Task: estimate the r2SCAN+rVV10 result for the etch step (*O)2SiF2 + H2S(g) → (*O)SiF2(SH) + *OH (H2S breaking the Si-O back bond; once the site has reacted with 1 HF) on OH-functionalized amorphous SiO2 at 4.1 OH/nm² (at the Si that starts bonded to F at 1.57, F at 1.58, O at 1.60 and O at 1.61 Å, whose 1.61 Å bond breaks, 1.45 nm² cell) (remark: not checked against measurements; one patch of a glass that a learned potential made; one site of one small amorphous model; the surface is metastable, as it has a lower form).
Answer: energy of adsorption before reaction (negative = favourable) -0.40 eV, reaction energy from separated reactants to product 0.29 eV and reaction energy from separated reactants to product at the most favorable site found 0.19 eV

Q: What does r2SCAN+rVV10 give for the etch step (*Si)GeH2F + H2O(g) → *SiH + GeH2F(OH)(g) (H2O breaking the last Ge-Si back bond) on Si(111) with a monolayer of H (one on each outermost Si atom) (1.15 nm² cell) (remark: not checked against measurements)?
A: The energy of adsorption before reaction (negative = favourable) is -0.32 eV, the energy of the separated products relative to the separated reactants is 0.13 eV, the energy change on forming the adsorbed products from the separated reactants is -0.03 eV and the desorption energy E_des of the volatile product is 0.16 eV.